DFT results

When Fe1 In1 O6 W1 (P312) is calculated with r²SCAN+U, the spin-spiral energy gain over the lowest collinear state is 0.3 meV per magnetic atom.
When Mn1 Na1 P1 (R-3m) is calculated with r²SCAN, the spin-spiral energy gain over the lowest collinear state is 0.3 meV per magnetic atom.